First-principles data

Formula, Case, Method, Remark, log10 of the rate constant from the adsorbed state in s⁻¹ at 250 °C
amorphous HfO2 surface bearing 6.7 OH groups per nm², "reaction O-H* + HfCp(OMe)3 → O-Hf(OMe)3* + CpH (HfCp(OMe)3 = (cyclopentadienyl)trimethoxohafnium) at a full inhibitor layer of butanethiol (bound by BuSH + OH* → C4H9S* + H2O; 3.3 per nm²), 1.19 nm² cell, gas at 10 Pa", transition-state theory on HSE06-D3(BJ)//r²SCAN+rVV10, not checked against measurements; one patch of a glass that a learned potential made; with estimated vibrations, -6.3
"dehydrated a-SiO2 (1.4 free OH nm⁻², strained and exposed Si)", "reaction Ru(tmm)(CO)3 → Ru(tmm)(CO)2* + CO (Ru(tmm)(CO)3 = tricarbonyl(trimethylenemethane)ruthenium) at a full inhibitor layer of (dimethylamino)trimethylsilane (bound by SiMe3(NMe2) → SiC3H9* + C2H6N*; 0.7 per nm²), 1.45 nm² cell, gas at 10 Pa", transition-state theory on HSE06-D3(BJ)//r²SCAN+rVV10, not checked against measurements; one patch of a glass that a learned potential made; the slab has a lower form; with estimated vibrations, -2.8